Al3Ti in I4/mmm, free-standing 0.94 nm diameter [110] nanowire, D022 structure, 24 atoms per repeat, as Al18Ti6 by PBEsol on rescaled r²SCAN geometries -> DOS at E_F 0.809 states/(eV atom)
Ir in Fm-3m, randomly placed Sb atoms on Ir sites, 12.0 per 100 lattice sites by r²SCAN on PBEsol geometries -> DOS at E_F 0.85 states/(eV atom)
IrSi in Pnma, suspended (100)-oriented film, 1.94 nm in thickness,, 21 atomic layers, both faces Si-terminated and cut 1.00 Å above the next Ir layer by r²SCAN -> DOS at E_F 0.391 states/(eV atom)
TaAs in I4_1md, suspended (001)-oriented film, 1.17 nm in thickness,, 8 atomic layers, unlike faces with the top one Ta-terminated, with 8.4 N atoms/nm² adsorbed in an ordered layer on the top face by PBEsol on rescaled r²SCAN geometries -> electronic density of states D(E_F) per atom of the conducting material 0.439 states/(eV atom)
W in Im-3m, rhenium atoms randomly occupying tungsten lattice sites, 6.0 per 100 lattice sites by r²SCAN on PBEsol geometries -> DOS at E_F 0.49 states/(eV atom)
Ta in Im-3m, germanium atoms randomly occupying tantalum lattice sites, 12.0 per 100 lattice sites by PBEsol -> DOS at E_F 0.94 states/(eV atom)
WC in P-6m2, ruthenium atoms randomly occupying tungsten lattice sites, 11.8 per 100 lattice sites, or 24% of the W sites by LDA on PBEsol geometries -> DOS at E_F 0.27 states/(eV atom)
HfN in Fm-3m, free-standing 0.76 nm diameter [100] nanowire, 18 atoms per repeat, as Hf9N9 by PBEsol + non-self-consistent spin-orbit coupling on rescaled r²SCAN geometries -> DOS at E_F 0.549 states/(eV atom)
CoSi in P2_13, suspended (111)-oriented film, 1.77 nm in thickness,, 28 atomic layers, unlike faces with the top one Co-terminated and cut 0.71 Å above the next Si layer by RPBE on rescaled r²SCAN geometries (remark: functionals differ widely on its moments) -> DOS at E_F 0.351 states/(eV atom)
Al in Fm-3m, nickel atoms randomly occupying aluminum lattice sites, 12.0 per 100 lattice sites by LDA on PBEsol geometries -> DOS at E_F 0.40 states/(eV atom)
AlNi3 in Pm-3m, aluminum atoms randomly occupying nickel lattice sites, 12.0 per 100 lattice sites, or 16% of the Ni sites, begun with parallel moments by r²SCAN on PBEsol geometries (remark: any ferromagnetism of this host is weak, and may not be real; this functional tends to overestimate metals' moments) -> DOS at E_F 0.40 states/(eV atom)
CuAl2 in I4/mcm, randomly placed Ta atoms on Al sites, 11.9 per 100 lattice sites, or 18% of the Al sites by r²SCAN on PBEsol geometries -> DOS at E_F 0.37 states/(eV atom)
non-crystalline Ti30Si45N25, melt-quenched by LDA on PBEsol geometries (remark: a learned potential made the glass) -> DOS at E_F 0.46 states/(eV atom)
AlCo in Pm-3m, randomly located oxygen interstitial defects (O_i), 6.1 per 100 lattice sites, begun with parallel moments by PBEsol (remark: the interstitials may not be on their most stable site; not fully relaxed) -> DOS at E_F 0.43 states/(eV atom)
NiSi in Pnma, suspended (100)-oriented film, 1.28 nm in thickness,, 20 atomic layers, both faces Si-terminated and cut 0.87 Å above the next Ni layer, with 5.4 F atoms/nm² adsorbed in an ordered layer on the top face by RPBE on rescaled r²SCAN geometries -> electronic density of states D(E_F) per atom of the conducting material 0.495 states/(eV atom)
Cu in Fm-3m, iridium atoms randomly occupying copper lattice sites, 2.9 per 100 lattice sites by LDA on PBEsol geometries -> DOS at E_F 0.31 states/(eV atom)